Ta2Fe6B [Fm-3m]
functional: HSE06
density of states within about 0.4 eV of the Fermi level: 0.700 states/eV per atom
spin polarisation near the Fermi level: -41.14 %
largest spin moment on one atom: 2.209 μB

NiAl4(110) [I4/mmm, #139], t_film = 5.9 Å
functional: PBEsol
remark: doubtful
density of states within about 0.2 eV of the Fermi level: 0.461 states/eV per atom